When an In atom (bonded to 6 O; 2.78 Å from the defect) at interstitial H (charge -1; as a hydroxyl; nearest metals Ga at 2.7 Å, In at 2.8 Å, In at 2.8 Å, Zn at 2.9 Å and In at 2.9 Å) in amorphous InGaZnO₄ is calculated with LAK on r2SCAN geometries (remark: such values missed their lab check, which had only other elements; a learned potential made the glass; it may ionize in a larger cell; metals trap two of the electrons, and in HSE06 such forms are almost never as stable as charge +1), the ¹¹⁵In C_Q is 139 MHz.